Computed values

With r2SCANh, we obtain for Ba2BiFeS5 [Pnma] (remark: in its own antiferromagnetic order) a net magnetic moment of 0.00 μB/atom.
Calculations on gadolinium hexaboride [#221] with BLYP (remark: in its own antiferromagnetic order) yield a net magnetic moment of 0.00 μB/atom.